DFT results

Q: What does HSE06 ΔSCF give for the mean line of the regular Ga atoms inside the In0.5Ga0.5P in a stack of pseudomorphic In0.5Ga0.5P/GaAs(001) (remark: one small model of the interface; the alloy is an ordered stand-in; includes this model's interface dipole)?
A: The difference of the Ga 2p binding energy from that of gaseous GaCl3 (the solid's counted from the valence band maximum of GaAs, and the gas's from the vacuum level) is -9.50 eV.

Q: What does DD-r2SCAN + one-dimensional multiphonon theory with HSE06 coupling give for Rh on Hf's site in monoclinic HfO2 (P21/c) (net spin 0 μB at charge -3 and 1 μB at charge -4, in a metastable form at charge -3) (remark: a lower electronic state was found; one charge is never the lowest (negative U); the repulsion is overstated; depends on where the coupling is taken; such values missed their lab check badly, and real capture can be far faster)?
A: The direct multiphonon capture cross-section at 300 K (electron capture at charge -3) is 1.5e-21 cm².

Task: estimate the ωB97M(2)//PBE0-D3(BJ) result for the gas-phase reaction Al(CH3)F2 → Al(CH3)F + F (remark: not checked against measurements).
Answer: reaction enthalpy at 298 K 656.1 kJ/mol

Task: estimate the rev-vdW-DF2 result for I-substituted Al3Ta(110) (Al-terminated, one Al → I, site depth 1.1 Å) (off-site relaxation of I) (remark: metastable, as the impurity lies lower away from the site).
Answer: height of I above the clean surface's top atoms 0.51 Å, displacement of I from the lattice site 1.56 Å, distance from I to the nearest Al 2.84 Å, distance from I to the nearest Ta 3.11 Å, Bader charge of I -0.83 e and largest displacement of a host atom 0.27 Å

Task: estimate the transition-state theory on rev-vdW-DF2//r2SCAN+rVV10 result for the reaction PCl3 → PCl2* + Cl* (opening one of the surface's Si-Si bonds) on hydrogen-terminated silicon (110) surface with one H atom on each topmost Si (surface cell area 1.25 nm², p = 10 Pa) (remark: this method missed its lab check on sticking probabilities; with estimated vibrations).
Answer: log10 of the rate constant of the reaction from the adsorbed state in s⁻¹ (250 °C) -7.6

Task: estimate the r2SCAN+rVV10 result for Ga-doped wurtzite Al0.75Sc0.25N with Ga on 8.33% of cation sites (stress-free, single Al32Sc12Ga4N48 special quasirandom structure, collective polarization reversal through the hexagonal-BN-like intermediate).
Answer: spontaneous polarization (half the charge switched along c) 118.1 μC/cm², mean travel of the anions relative to the cations 1.111 Å and effective charge of an anion over its travel -3.00 e

Task: estimate the r2SCAN result for a Ti interstitial in pentatitanium trisilicide (P63/mcm) (remark: not checked against measurements; its lowest form is Ti on Si's site plus Si interstitial; a lower path may exist; uses lower magnetic states in which it wasn't relaxed).
Answer: migration volume (in the basal plane) 2.9 Å³, Vineyard attempt frequency (in the basal plane) 31 THz and magnitude of the saddle's imaginary frequency (in the basal plane) 1.3 THz

Task: estimate the RPBE//rev-vdW-DF2 result for the reaction CH3CH(CH3)NCHCHNH* → CH3CH(CH3)NCHCHN* + H* on Ni/Si-terminated NiSi(111).
Answer: energy of the transition state relative to the gas-phase reactant -0.78 eV